First-principles data

MGGAC gives orthorhombic intermetallic ScTa₂In₃ (space group Cmmm, No. 65) a density of states within about 0.2 eV of the Fermi level of 0.526 states/eV per atom. r2SCAN predicts that cubic silver tantalate (on the lattice of KTaO3) has an elastic constant C44 of 68.42 GPa, a Poisson's ratio (Hill average) of 0.295, a longitudinal speed of sound in a polycrystal of 6.158 km/s, a transverse speed of sound in a polycrystal of 3.322 km/s and an elastic Debye temperature of 472.5 K. PBEsol predicts that orthorhombic lithium cobalt nitride (LiCoN) (space group Pmn2₁, No. 31) (+4.5% biaxial strain in the (010) plane) has a density of states within about 0.2 eV of the Fermi level of 0.587 states/eV per atom, an energy relative to the unstrained cell of 21.70 meV/atom and a mean in-plane stress, positive in tension of 7.682 GPa. PBEsol gives Ti2FeN (space group R-3m) a lowest optical phonon at the zone centre (negative if imaginary) of 131.9 cm⁻¹.